Relaxed structures from a DFT study of these cases:
- Zn on Ga's site with added H near the interface of Al2O3 on cation-terminated In0.5Ga0.5As(001)
- Zn on Ga's site near the interface of Al2O3 on cation-terminated In0.5Ga0.5As(001)

They can include metastable forms and reference structures, such as a clean host or a free molecule. Learned potentials proposed many of the starting structures, and made any amorphous part.

A periodic cell (Al58As48Ga27H2In28O98Zn, net moment 1 μB), relaxed in HSE06:
262
Lattice="11.849 0 0 0 11.7451 0 0.4268 0.5867 31.418" pbc="T T T"
In 6.516 5.634 0.023
In 0.5 0.102 0.069
Ga 9.089 3.128 0.076
O 7.871 10.582 0.124
Ga 2.668 3.297 0.234
In 11.423 6.607 0.272
In 6.146 0.05 0.458
Ga 2.93 9.163 0.844
Ga 8.973 9.268 0.838
As 4.401 4.728 1.519
As 7.654 1.807 1.655
As 10.266 4.703 1.652
As 1.691 1.666 1.834
As 1.552 7.469 1.821
As 7.538 7.46 1.753
As 10.562 10.77 1.874
As 4.443 10.622 2.011
In 0.057 3.221 3.117
In 5.943 3.266 3.08
Ga 9.036 0.366 3.215
Ga 3.119 6.083 3.179
Ga 8.902 6.07 3.243
In 6.017 8.961 3.29
In 0.097 9.115 3.312
Ga 3.026 0.345 3.398
As 1.699 4.638 4.625
As 7.649 10.545 4.622
As 4.482 1.802 4.719
As 10.326 1.838 4.709
As 7.533 4.629 4.694
As 4.351 7.591 4.729
As 10.317 7.575 4.672
As 1.695 10.547 4.791
In 6.055 0.25 6.133
In 0.113 6.128 6.113
Ga 8.977 9.081 6.13
In 11.901 0.313 6.16
Ga 3.05 3.223 6.156
Ga 8.937 3.227 6.185
In 5.99 6.138 6.168
Ga 3.045 9.081 6.229
As 7.6 1.732 7.647
As 1.676 1.761 7.62
As 4.398 4.681 7.639
As 10.345 4.689 7.608
As 1.661 7.601 7.642
As 7.591 7.638 7.605
As 4.441 10.562 7.632
As 10.325 10.553 7.613
Ga 3.044 0.284 9.081
Ga 8.974 0.266 9.113
In 6 3.215 9.109
In 11.919 3.212 9.105
Ga 3.039 6.143 9.104
Ga 8.978 6.169 9.057
In 6.011 9.089 9.118
In 11.907 9.084 9.097
As 7.607 4.726 10.529
As 1.655 10.567 10.535
As 4.395 1.749 10.557
As 10.343 1.734 10.577
As 1.649 4.71 10.563
As 4.419 7.591 10.565
As 10.34 7.588 10.561
As 7.608 10.546 10.58
In 6.049 0.336 12.039
Ga 3.014 3.229 12.008
Ga 8.959 3.251 12.007
Ga 3.004 9.062 11.977
Ga 8.98 9.051 12.04
In 11.916 0.246 12.086
In 6.045 6.165 12.079
In 11.928 6.154 12.098
As 4.397 10.529 13.356
As 1.627 1.829 13.488
As 7.625 1.833 13.466
As 4.403 4.675 13.472
As 10.35 4.654 13.543
As 1.665 7.657 13.544
As 10.302 10.495 13.489
As 7.64 7.612 13.577
Ga 3.064 0.288 14.763
Zn 8.997 0.332 14.903
In 5.981 9.172 14.922
In 5.986 3.212 14.984
Ga 3.054 6.134 14.956
In 11.907 3.229 15.133
Ga 9.011 6.087 15.07
In 11.8 9.031 15.054
As 1.592 10.725 16.224
As 4.517 1.502 16.312
As 7.448 10.797 16.295
As 4.5 7.577 16.378
As 10.364 1.612 16.506
As 7.641 4.558 16.519
As 1.763 4.718 16.489
As 10.385 7.471 16.664
Ga 2.897 9.068 17.411
Ga 8.728 9.134 17.494
Ga 3.087 2.919 17.644
In 6.418 6.452 17.8
In 0.393 0.549 18.012
Ga 8.897 2.836 18.031
O 1.534 8.012 18.163
In 6.119 0.371 18.28
In 0.496 6.207 18.312
O 7.391 8.152 18.408
O 1.65 2.132 18.6
O 7.864 1.503 18.937
O 4.356 3.339 18.953
H 9.573 3.783 19.065
O 2.846 10.024 19.092
O 8.766 10.16 19.128
O 3.394 6.023 19.521
O 4.389 0.701 19.592
Al 1.385 9.001 19.596
O 5.753 10.24 19.7
O 0.749 4.631 19.763
Al 4.601 4.841 19.801
O 6.087 5.835 19.789
Al 7.244 9.291 19.771
O 11.539 9.346 19.855
O 11.673 11.77 19.937
Al 1.188 2.968 20.08
Al 10.218 10.639 20.128
Al 4.076 10.792 20.148
O 11.812 6.959 20.465
Al 4.418 2.249 20.576
Al 8.047 1.48 20.754
O 11.504 2.505 20.825
O 6.311 2.212 20.909
Al 3.128 6.816 21.001
O 2.299 8.324 20.951
O 9.609 0.491 21.116
O 2.637 2.937 21.095
Al 0.49 5.518 21.247
O 7.231 8.203 21.204
Al 11.044 8.343 21.339
O 4.79 4.026 21.382
Al 6.232 6.71 21.358
O 9.625 9.535 21.41
O 8.606 3.096 21.51
Al 11.461 0.84 21.617
O 3.221 10.627 21.796
Al 10.334 3.284 21.946
Al 6.751 3.689 21.915
O 7.387 11.938 21.929
O 2.153 5.665 21.994
O 4.586 6.928 21.985
O 4.347 1.195 22.167
O 10.996 4.91 22.235
O 1.283 0.929 22.384
Al 3.106 4.087 22.437
O 6.968 5.439 22.357
O 9.934 7.391 22.472
Al 8.533 8.55 22.495
O 0.376 9.043 22.528
Al 2.192 9.254 22.468
Al 6.026 1.096 22.611
Al 9.023 11.493 22.802
Al 2.909 12.117 22.811
O 10.908 11.436 23.013
O 11.046 2.328 23.26
O 6.564 2.696 23.362
Al 10.318 6.03 23.49
O 1.643 3.748 23.609
O 2.92 8.101 23.627
O 4.191 4.76 23.697
O 8.589 9.961 23.662
Al 1.068 2.064 23.784
Al 3.843 6.564 23.798
O 7.64 7.688 23.837
Al 11.843 10.22 23.81
O 8.887 1.156 23.957
Al 7.319 5.987 24.041
O 1.824 10.326 24.063
O 8.989 5.18 24.246
O 6.213 0.463 24.381
O 2.833 1.285 24.355
O 11.787 6.359 24.443
Al 7.381 1.772 24.593
Al 1.22 5.109 24.725
O 5.308 6.814 24.739
Al 10.346 1.689 24.912
Al 8.21 8.944 25.092
Al 2.433 8.974 25.088
O 12.124 1.462 25.235
Al 5.069 4.671 25.242
O 6.831 4.793 25.245
O 2.663 5.943 25.25
O 11.059 9.56 25.236
O 6.388 9.553 25.4
O 9.509 7.571 25.554
Al 8.566 4.147 25.718
Al 11.434 7.771 25.702
O 10.268 3.365 25.797
Al 3.727 1.475 25.879
Al 5.428 8.165 25.892
Al 6.118 11.236 25.862
O 4.649 3.045 25.966
O 7.87 2.522 26.052
O 1.277 8.314 26.208
O 3.757 8.762 26.208
O 9.785 0.509 26.291
O 1.064 4.314 26.309
O 4.617 11.828 26.545
O 8.627 9.707 26.685
Al 10.32 10.512 26.692
Al 0.773 1.056 26.837
O 4.555 5.371 26.905
Al 2.646 5.114 27.014
O 2.427 1.494 27.119
Al 11.454 3.67 27.094
O 11.166 6.574 27.055
Al 9.403 6.66 27.055
O 6.595 7.481 27.086
O 12.129 11.184 27.06
O 6.984 12.06 27.218
O 8.738 5.059 27.256
Al 8.491 1.299 27.378
Al 2.631 8.101 27.587
Al 4.874 3.678 27.731
O 11.587 2.074 27.877
O 1.949 6.46 27.98
Al 7.66 8.849 28.024
Al 5.618 6.344 28.126
O 3.125 3.819 28.205
O 10.854 9.461 28.207
Al 12.139 6.212 28.446
O 4.192 7.572 28.401
O 6.094 9.711 28.447
Al 5.444 12.134 28.352
O 4.936 2.112 28.473
O 8.771 2.688 28.53
O 6.275 4.632 28.478
O 8.889 7.476 28.463
Al 0.4 10.414 28.607
Al 8.013 4.238 28.719
O 11.778 4.501 28.687
O 1.995 9.534 28.678
Al 3.106 1.964 28.752
O 9.264 12.082 28.844
O 3.742 11.912 29.139
Al 10.626 1.382 29.237
Al 10.017 8.484 29.45
Al 5.22 8.57 29.422
O 8.473 9.522 29.5
O 11.47 7.194 29.678
O 11.797 11.76 29.723
O 6.193 7.114 29.755
Al 3.058 10.482 29.75
Al 8.087 11.172 29.778
O 6.534 12.041 29.836
O 1.742 2.129 29.915
Al 0.655 3.531 30.015
O 8.318 4.758 30.442
O 10.902 2.675 30.557
O 4.202 9.383 30.576
H 4.149 3.239 30.691
O 1.5 4.635 31.072
O 10.451 8.791 31.18
O 2.172 10.783 31.237

A periodic cell (Al58As48Ga27H3In28O98Zn, charge -2), relaxed in r2SCAN:
263
Lattice="11.849 0 0 0 11.7451 0 0.4268 0.5867 31.418" pbc="T T T"
In 6.546 5.628 0.031
In 0.465 0.122 0.068
Ga 9.112 3.14 0.103
O 7.892 10.604 0.123
Ga 2.68 3.313 0.244
In 11.448 6.612 0.275
In 6.15 0.074 0.455
Ga 8.989 9.282 0.848
Ga 2.922 9.186 0.869
As 4.403 4.742 1.512
As 7.669 1.819 1.656
As 10.278 4.716 1.657
As 7.554 7.474 1.744
As 1.698 1.674 1.823
As 1.569 7.474 1.826
As 10.565 10.78 1.885
As 4.447 10.638 2.008
In 0.074 3.228 3.132
In 5.945 3.275 3.089
Ga 9.042 0.368 3.23
Ga 3.128 6.085 3.193
Ga 8.908 6.081 3.248
In 6.025 8.97 3.295
In 0.105 9.12 3.327
Ga 3.024 0.353 3.399
As 1.715 4.644 4.635
As 7.662 10.547 4.624
As 4.482 1.801 4.712
As 10.34 1.836 4.706
As 7.548 4.636 4.69
As 4.36 7.59 4.726
As 10.323 7.572 4.67
As 1.714 10.548 4.795
In 6.049 0.243 6.143
In 0.125 6.138 6.135
Ga 8.99 9.077 6.138
In 11.916 0.312 6.182
Ga 3.061 3.216 6.168
Ga 8.955 3.224 6.18
In 6.001 6.139 6.185
Ga 3.056 9.074 6.242
As 1.709 1.747 7.63
As 7.622 1.723 7.616
As 4.406 4.669 7.638
As 10.36 4.676 7.6
As 7.612 7.636 7.608
As 4.443 10.55 7.64
As 10.347 10.528 7.61
As 1.675 7.607 7.657
Ga 3.035 0.237 9.126
Ga 8.987 0.248 9.085
In 6.031 3.202 9.095
In 11.943 3.2 9.112
Ga 3.049 6.129 9.11
Ga 9 6.154 9.055
In 6.025 9.085 9.135
In 11.955 9.114 9.152
As 4.457 1.708 10.527
As 10.323 1.729 10.526
As 7.626 4.716 10.514
As 10.364 7.562 10.545
As 1.691 4.678 10.576
As 4.416 7.585 10.56
As 7.649 10.532 10.576
As 1.599 10.648 10.633
Ga 2.991 9.081 11.945
Ga 3.122 3.202 11.982
Ga 8.974 3.233 12.003
Ga 9.001 9.003 12.028
In 6.096 0.318 12.056
In 11.96 6.14 12.1
In 6.069 6.163 12.054
In 11.765 0.411 12.296
As 4.469 10.45 13.344
H 10.773 1.701 13.534
As 1.858 1.755 13.463
As 7.678 1.797 13.496
As 4.469 4.662 13.455
As 10.333 4.678 13.523
As 1.711 7.636 13.541
As 10.276 10.398 13.525
As 7.646 7.589 13.58
In 11.69 2.847 14.848
Ga 3.189 11.949 14.758
Ga 3.076 6.076 14.911
Zn 9.012 12.002 14.899
In 6.013 3.174 14.96
In 11.821 8.97 15.037
In 5.983 9.097 14.963
Ga 9.017 6.081 15.05
As 1.739 4.475 16.214
As 1.629 10.687 16.198
As 4.566 1.454 16.335
As 7.458 10.74 16.322
As 4.445 7.529 16.417
As 7.669 4.527 16.509
As 10.334 1.452 16.62
As 10.389 7.423 16.675
Ga 2.825 9.026 17.478
Ga 8.744 9.103 17.516
Ga 3.095 2.887 17.575
In 6.422 6.423 17.763
In 0.474 0.465 18.048
Ga 8.913 2.807 18.023
In 0.618 5.995 17.96
O 1.494 7.872 18.175
In 6.106 12.082 18.264
O 7.393 8.117 18.424
O 1.653 2.146 18.585
O 7.851 1.493 18.944
O 4.343 3.327 18.934
H 9.564 3.757 19.069
O 2.711 9.952 19.128
O 8.716 10.153 19.177
O 3.427 6.034 19.52
O 4.333 0.667 19.612
O 0.736 4.713 19.705
Al 1.195 8.688 19.69
O 5.664 10.172 19.699
Al 4.621 4.833 19.766
O 6.116 5.82 19.794
Al 7.185 9.283 19.752
O 11.401 9.342 19.827
Al 1.177 3.028 20.028
O 11.69 11.764 19.995
Al 3.981 10.741 20.116
Al 10.179 10.689 20.122
Al 4.387 2.24 20.543
O 11.992 7.169 20.605
Al 8.041 1.496 20.742
O 11.512 2.55 20.804
O 6.297 2.21 20.904
Al 3.184 6.828 21.004
O 2.376 8.339 20.995
O 9.614 0.551 21.123
O 2.614 2.977 21.069
Al 0.534 5.61 21.193
O 7.236 8.225 21.217
Al 6.251 6.717 21.347
O 4.793 4.041 21.368
Al 11.002 8.45 21.406
O 8.594 3.131 21.501
O 9.603 9.687 21.525
Al 11.464 0.879 21.61
O 3.219 10.661 21.826
Al 10.334 3.337 21.906
Al 6.735 3.707 21.892
O 7.377 11.936 21.915
O 2.189 5.678 21.986
O 4.621 6.947 22.015
O 4.325 1.264 22.176
O 11.006 4.982 22.153
O 1.277 0.961 22.393
Al 3.12 4.098 22.42
O 6.986 5.452 22.355
O 9.903 7.453 22.475
Al 8.489 8.611 22.525
O 0.381 9.158 22.53
Al 2.206 9.288 22.48
Al 6.014 1.118 22.578
Al 9.022 11.483 22.784
Al 2.908 12.156 22.808
O 10.898 11.523 23.087
O 11.042 2.401 23.248
O 6.552 2.724 23.352
Al 10.336 6.058 23.441
O 1.647 3.778 23.607
O 4.196 4.773 23.697
O 2.916 8.129 23.66
O 8.543 9.999 23.725
Al 1.065 2.102 23.78
Al 3.838 6.582 23.794
Al 11.86 10.301 23.848
O 8.86 1.182 23.933
O 7.62 7.703 23.856
Al 7.359 5.99 24.024
O 1.833 10.367 24.119
O 9.024 5.194 24.224
O 6.187 0.482 24.364
O 2.83 1.324 24.357
O 11.788 6.388 24.425
Al 7.359 1.792 24.581
Al 1.217 5.128 24.721
O 5.28 6.811 24.776
Al 10.345 1.676 24.857
Al 2.429 9.004 25.119
Al 8.185 8.952 25.124
O 12.122 1.464 25.22
Al 5.084 4.71 25.239
O 6.856 4.817 25.242
O 11.051 9.574 25.238
O 2.659 5.954 25.264
O 6.362 9.555 25.415
O 9.495 7.587 25.571
Al 8.581 4.146 25.699
Al 11.427 7.788 25.702
O 10.263 3.354 25.781
Al 6.097 11.247 25.836
Al 3.73 1.495 25.87
Al 5.41 8.167 25.916
O 4.666 3.062 25.96
O 7.852 2.53 26.057
O 1.268 8.323 26.228
O 3.748 8.777 26.249
O 9.777 0.502 26.258
O 1.057 4.318 26.304
O 4.599 11.829 26.536
O 8.61 9.71 26.716
Al 10.306 10.515 26.696
Al 0.773 1.058 26.826
O 4.566 5.378 26.922
Al 2.649 5.117 27.013
O 11.169 6.571 27.046
O 2.425 1.507 27.114
Al 11.445 3.667 27.081
Al 9.405 6.656 27.06
O 6.594 7.483 27.1
O 12.127 11.186 27.062
O 6.972 12.057 27.197
Al 8.488 1.28 27.346
O 8.76 5.042 27.252
Al 2.622 8.103 27.613
Al 4.888 3.676 27.727
O 11.579 2.071 27.862
O 1.945 6.456 27.991
Al 7.65 8.838 28.048
Al 5.626 6.338 28.144
O 3.131 3.82 28.202
O 10.845 9.457 28.209
Al 5.441 12.118 28.346
Al 12.133 6.206 28.445
O 4.186 7.566 28.429
O 4.941 2.104 28.463
O 8.837 2.662 28.528
O 6.303 4.617 28.476
O 8.888 7.462 28.475
O 6.081 9.714 28.463
Al 12.231 10.426 28.619
Al 8.047 4.217 28.717
O 11.768 4.496 28.682
O 1.978 9.534 28.7
Al 3.106 1.966 28.75
O 9.257 12.046 28.804
O 3.737 11.91 29.139
Al 10.573 1.419 29.215
Al 5.213 8.57 29.448
Al 10.017 8.479 29.462
O 8.462 9.504 29.527
O 11.457 7.187 29.676
O 11.761 11.778 29.718
O 6.207 7.117 29.759
Al 3.045 10.487 29.769
Al 8.093 11.164 29.782
O 6.542 12.042 29.824
O 1.739 2.133 29.905
Al 0.658 3.537 30.015
O 8.352 4.748 30.428
O 10.91 2.679 30.562
O 4.195 9.392 30.593
H 4.137 3.249 30.681
O 1.511 4.654 31.056
O 10.48 8.819 31.179
O 2.154 10.795 31.25

A periodic cell (Al58As48Ga27H3In28O98Zn, charge -2), relaxed in r2SCAN:
263
Lattice="11.849 0 0 0 11.7451 0 0.4268 0.5867 31.418" pbc="T T T"
In 6.535 5.63 0.027
In 0.485 0.1 0.091
Ga 9.092 3.12 0.084
O 7.879 10.587 0.134
Ga 2.683 3.304 0.254
In 11.424 6.604 0.277
In 6.13 0.058 0.455
Ga 2.923 9.161 0.869
Ga 8.975 9.267 0.861
As 4.393 4.742 1.504
As 7.647 1.808 1.641
As 10.258 4.697 1.645
As 1.692 1.67 1.837
As 1.551 7.461 1.819
As 7.538 7.463 1.754
As 10.556 10.768 1.885
As 4.434 10.623 2.011
In 0.046 3.215 3.133
In 5.926 3.265 3.079
Ga 9.018 0.358 3.216
Ga 3.107 6.077 3.186
Ga 8.893 6.06 3.247
In 6.01 8.96 3.305
In 0.093 9.104 3.327
Ga 3.016 0.341 3.408
As 1.695 4.636 4.623
As 7.649 10.538 4.625
As 4.472 1.792 4.717
As 10.294 1.831 4.697
As 7.527 4.616 4.686
As 4.339 7.577 4.724
As 10.308 7.555 4.669
As 1.695 10.54 4.792
In 0.106 6.117 6.134
Ga 8.967 9.056 6.136
In 6.046 0.239 6.153
In 11.88 0.31 6.151
Ga 3.035 3.215 6.156
Ga 8.912 3.205 6.194
In 5.989 6.128 6.176
Ga 3.043 9.073 6.235
As 1.651 1.76 7.594
As 4.396 4.657 7.628
As 10.325 4.663 7.599
As 1.664 7.596 7.642
As 7.585 7.625 7.609
As 4.429 10.545 7.637
As 10.316 10.534 7.594
As 7.592 1.716 7.665
Ga 8.951 0.206 9.118
Ga 3.03 0.294 9.067
In 5.95 3.165 9.146
In 11.897 3.187 9.11
Ga 3.049 6.127 9.092
Ga 8.967 6.142 9.052
In 6.018 9.098 9.148
In 11.902 9.083 9.102
As 1.653 4.696 10.534
As 7.604 4.691 10.523
As 10.332 7.565 10.539
As 1.667 10.558 10.529
As 4.379 1.666 10.588
As 10.319 1.694 10.572
As 4.419 7.569 10.563
As 7.588 10.549 10.618
Ga 3.006 3.194 11.95
Ga 9.028 3.291 11.998
Ga 8.971 9.031 11.99
Ga 3.036 9.07 11.981
In 6.054 6.144 12.08
In 11.992 6.198 12.062
In 11.916 11.967 12.082
In 6.254 0.56 12.202
As 4.453 10.566 13.27
As 4.384 4.643 13.444
As 1.639 1.809 13.473
As 10.44 4.717 13.512
As 10.303 10.443 13.473
As 7.648 7.611 13.571
As 1.705 7.661 13.555
As 8.001 2.151 13.897
Ga 3.074 11.978 14.695
H 8.852 3.11 14.824
Ga 3.064 6.115 14.919
In 5.948 9.169 14.876
Zn 9.07 11.95 14.935
In 5.907 3.225 15.025
Ga 9.032 6.083 15.039
In 11.811 8.996 15.027
In 11.914 3.205 15.111
As 1.609 10.701 16.198
As 4.475 1.452 16.308
As 7.451 10.757 16.292
As 4.503 7.557 16.373
As 10.4 1.559 16.531
As 7.658 4.563 16.519
As 1.785 4.7 16.473
As 10.378 7.464 16.674
Ga 2.898 9.052 17.382
Ga 8.736 9.13 17.491
Ga 3.09 2.909 17.611
In 6.449 6.455 17.78
In 0.437 0.515 18.009
Ga 8.921 2.831 17.994
In 6.116 0.377 18.221
In 0.477 6.188 18.25
O 1.546 7.988 18.159
O 7.406 8.151 18.432
O 1.678 2.114 18.609
O 7.871 1.508 18.92
O 4.364 3.331 18.94
H 9.607 3.746 19.052
O 2.824 10.025 19.084
O 8.758 10.175 19.143
O 3.405 6.022 19.512
O 4.381 0.694 19.596
Al 1.374 8.987 19.577
O 5.727 10.21 19.715
O 0.758 4.634 19.752
Al 4.62 4.843 19.77
O 6.103 5.838 19.797
Al 7.236 9.302 19.769
O 11.518 9.329 19.833
O 11.712 11.745 19.967
Al 1.192 2.968 20.061
Al 10.222 10.642 20.112
Al 4.064 10.782 20.129
Al 4.414 2.248 20.548
O 11.82 6.971 20.489
Al 8.053 1.48 20.724
O 11.514 2.502 20.827
O 6.313 2.208 20.902
Al 3.136 6.824 20.984
O 2.295 8.328 20.95
O 9.621 0.505 21.109
O 2.636 2.938 21.091
Al 0.504 5.521 21.232
O 7.238 8.217 21.216
Al 11.042 8.35 21.337
O 4.796 4.034 21.368
Al 6.236 6.722 21.352
O 9.636 9.569 21.437
O 8.605 3.101 21.505
Al 11.475 0.831 21.6
O 3.22 10.632 21.803
Al 10.337 3.284 21.934
Al 6.747 3.698 21.896
O 7.391 11.932 21.913
O 2.168 5.671 21.994
O 4.587 6.943 21.988
O 4.343 1.218 22.165
O 11.005 4.91 22.222
O 1.284 0.931 22.388
Al 3.118 4.084 22.422
O 6.97 5.448 22.358
O 9.927 7.399 22.478
Al 8.53 8.564 22.499
O 0.371 9.059 22.529
Al 2.189 9.26 22.465
Al 6.028 1.104 22.58
Al 9.026 11.49 22.787
Al 2.916 12.129 22.802
O 10.906 11.46 23.036
O 11.046 2.353 23.272
O 6.56 2.709 23.352
Al 10.325 6.023 23.471
O 1.648 3.749 23.606
O 2.911 8.106 23.636
O 4.195 4.758 23.692
O 8.581 9.973 23.677
Al 1.065 2.069 23.782
Al 3.837 6.565 23.78
O 7.636 7.69 23.844
Al 11.839 10.231 23.818
O 8.878 1.16 23.945
Al 7.33 5.985 24.035
O 1.815 10.332 24.084
O 8.998 5.176 24.241
O 6.204 0.465 24.362
O 2.836 1.29 24.353
O 11.785 6.358 24.441
Al 7.371 1.777 24.58
Al 1.217 5.103 24.722
O 5.293 6.809 24.741
Al 10.347 1.677 24.894
Al 8.201 8.943 25.096
Al 2.424 8.978 25.099
O 12.127 1.448 25.233
Al 5.071 4.679 25.238
O 6.835 4.8 25.249
O 11.049 9.555 25.237
O 2.658 5.939 25.253
O 6.375 9.548 25.39
O 9.5 7.571 25.565
Al 8.566 4.139 25.713
Al 11.426 7.764 25.704
O 10.263 3.351 25.8
Al 6.111 11.234 25.839
Al 3.73 1.471 25.872
Al 5.417 8.161 25.889
O 7.856 2.517 26.049
O 4.655 3.042 25.96
O 1.268 8.307 26.219
O 3.75 8.756 26.224
O 9.78 0.497 26.279
O 1.062 4.297 26.308
O 4.607 11.81 26.532
O 8.612 9.704 26.693
Al 10.31 10.504 26.691
Al 0.779 1.039 26.834
O 4.554 5.366 26.907
Al 2.645 5.103 27.013
O 2.43 1.488 27.117
Al 11.451 3.652 27.095
Al 9.399 6.65 27.059
O 11.163 6.556 27.053
O 6.586 7.476 27.083
O 12.132 11.167 27.062
O 6.98 12.046 27.201
O 8.735 5.047 27.254
Al 8.485 1.287 27.368
Al 2.624 8.087 27.6
Al 4.88 3.664 27.73
O 11.582 2.051 27.871
O 1.941 6.444 27.984
Al 7.642 8.843 28.029
Al 5.614 6.337 28.132
O 3.128 3.807 28.206
O 10.841 9.446 28.204
Al 5.444 12.099 28.346
O 4.182 7.556 28.42
O 6.063 9.711 28.434
O 4.941 2.088 28.458
O 8.759 2.672 28.524
O 6.274 4.623 28.482
Al 12.13 6.196 28.452
O 8.877 7.466 28.465
Al 0.393 10.393 28.612
Al 8.015 4.228 28.72
O 11.772 4.483 28.69
O 1.988 9.513 28.692
Al 3.109 1.949 28.757
O 9.27 12.062 28.833
O 3.737 11.895 29.139
Al 10.636 1.359 29.242
Al 5.212 8.566 29.435
Al 10.002 8.475 29.457
O 8.453 9.513 29.504
O 6.21 7.12 29.746
O 11.451 7.185 29.674
O 11.794 11.737 29.727
Al 3.048 10.471 29.768
Al 8.099 11.169 29.793
O 6.537 12.023 29.824
O 1.734 2.112 29.904
Al 0.659 3.521 30.024
O 8.341 4.758 30.426
O 10.911 2.654 30.557
O 4.2 9.379 30.59
H 4.124 3.213 30.691
O 1.513 4.638 31.06
O 10.452 8.805 31.176
O 2.158 10.773 31.249
